crystal  case  method  remark  adsorption energy E_ads of the reactant (negative = exothermic) [eV]
α-cristobalite SiO₂(101) with a single-silanol density of 4.9 nm⁻²  reaction O-AlMe(OiPr)* + N2H4 → O-Al(OiPr)(NHNH2)* + CH4 (co-reactant's ligand exchange; following O-H* + AlMe2(OiPr) → O-AlMe(OiPr)* + CH4; the grafted Al is bonded to one O and one OH of the surface), cell area 1.63 nm²  RPBE//r2SCAN+rVV10  not checked against measurements; includes a rearrangement of the surface  -0.46